Simulation summary

SrSnSiS4 (P2_1/m) by DFT (r2SCAN) (remark: has imaginary modes) → wavenumber of the most imaginary phonon mode -72 cm^-1, highest lattice vibrational frequency 599 cm^-1, maximum ωLO(Γ) 599 cm^-1
CaC2 (Immm) by DFT (r2SCAN) (remark: has imaginary modes) → wavenumber of the most imaginary phonon mode -39 cm^-1, highest lattice vibrational frequency 1935 cm^-1
BiGaO3 (Cm) by DFT (r2SCAN) (remark: has imaginary modes) → wavenumber of the most imaginary phonon mode -39 cm^-1, highest lattice vibrational frequency 722 cm^-1, maximum ωLO(Γ) 697 cm^-1
BaB2Te2S6 (P-1) by r2SCAN+rVV10 (remark: has imaginary modes) → wavenumber of the most imaginary phonon mode -17 cm^-1, highest lattice vibrational frequency 975 cm^-1, maximum ωLO(Γ) 975 cm^-1